We ran DFT (r2SCAN) on F on the O site of an amorphous Al2O3 film stacked between Ru(0001) electrodes (site coordinated to 2 Al and 1 Ru, 2.4 Å from the electrode's surface plane at interface 1, 10.5×10¹³ cm⁻²) (remark: one site in one model; not checked against measurements) and found that its formation energy at the electrode's Fermi level (against F2 molecules and O2 molecules) is 0.11 eV.

We ran HSE06 on r²SCAN geometries on an O atom (bonded to 1 In and 2 Ga; 2.70 Å from the defect) at an O vacancy (charge +2; the missing O was bonded to 3 In and 1 Ga; nearest metals In at 2.0 Å, In at 2.2 Å, Ga at 2.8 Å, In at 2.8 Å and In at 3.5 Å) in InGaZnO4 quenched into the amorphous state at 270 K ps⁻¹ (remark: such values missed their lab check; a learned potential made the glass; the structure isn't a minimum in HSE06; includes a lasting rearrangement of the glass) and found that its quadrupole coupling C_Q of ¹⁷O is 6.51 MHz.

We ran DFT (r2SCAN) on an In atom (bonded to 4 O; 2.94 Å from the defect) at interstitial H (charge +1; as a hydroxyl; nearest metals In at 2.5 Å, In at 2.7 Å, Zn at 2.7 Å, In at 2.9 Å and In at 3.1 Å) in amorphous mixed oxide of indium, gallium and zinc in the atomic proportions 10:1:1 (remark: not checked against measurements; a learned potential made the glass; without the cell's charged background, about 0.2 eV higher per unit of positive charge; with the core hole its sign may differ) and found that its initial-state In 1s binding-energy shift (relative to its element's mean in the defect-free film) is 0.16 eV and its initial-state In 1s binding-energy shift (relative to the same atom without the defect) is 0.05 eV.

When an O atom (neighbours In at 2.12 Å (which has 5 O), In at 2.13 Å (5 O), In at 2.21 Å (5 O), In at 2.44 Å (6 O); 1.59 Å from the defect) at an O vacancy (charge +2; the missing O was bonded to 3 In; nearest metals In at 2.3 Å, In at 2.4 Å, In at 2.5 Å, In at 2.8 Å and Ga at 3.7 Å) in amorphous ternary oxide containing indium and gallium in a mole ratio of 3 to 1 is calculated with HSE06 on r²SCAN geometries (remark: such values missed their lab check; a learned potential made the glass), the quadrupole coupling C_Q of ¹⁷O is -2.97 MHz and the field-gradient asymmetry η is 0.27.

We ran HSE06-D3(BJ)//r²SCAN+rVV10 on the reaction O-H* + SiHCl3 → O-SiHCl2* + HCl on amorphous Si2N2O (1.7 NH2/nm², 3.4 OH/nm², 3.4 NH/nm²) (cell footprint 1.18 nm²) (remark: r2SCAN+rVV10 missed its lab check on barriers; includes a surface proton's move; its edge-sharing tetrahedra may be unusually reactive; one patch of a glass that a learned potential made; the slab has a lower form) and found that its activation barrier (from the adsorbed state) is 0.34 eV.

When a Pt self-interstitial in cubic AlPt (P213, no. 198) is calculated with DFT (r2SCAN), the relaxation volume (216-site supercell) is 27.6 Å³, the distance from the defect atom to the nearest Al atom is 2.26 Å and the Bader charge of the Pt defect atom is -1.82 e.

We ran DLPNO-CCSD(T)/CBS//B3LYP-D4 plus ωB97M-V/SMD solvation on the cleavage of the Si–N bond by aqueous F⁻ in the Si(CH3)(OH)2-NHSiH3 cluster model of SiCN (microsolvated by 3 extra waters, 1 mol/L etchant, associative route) (remark: this method missed its lab check; ωB97M-V's Si-N barriers are far below those from measured etch rates) and found that its Gibbs energy barrier at 25 °C (largest rise from the reactants or any minimum reached first) is 81.9 kJ/mol and its log10 of the Eyring rate per bond in s⁻¹ (25 °C, 1 mol/L of etchant) is -1.6.

We ran harmonic transition-state theory on rev-vdW-DF2 on the splitting of surface-bound CNH into surface-bound CN and one hydrogen adatom on the silicon/titanium-terminated (131) face of C54 TiSi2 (a-axis shortest, c-axis longest) (remark: this method missed its lab check on barriers) and found that its log10 of the forward rate constant in s⁻¹ (200 °C) is 3.7, its log10 of the forward rate constant in s⁻¹ (300 °C) is 5.4, its log10 of the forward rate constant in s⁻¹ (400 °C) is 6.6 and its log10 of the backward rate constant in s⁻¹ (300 °C, per site at unit coverages) is 4.3.